## Ba3PbS4 (P4/mmm)
r2SCAN meta-GGA results
volume: 31.5 Å^3/atom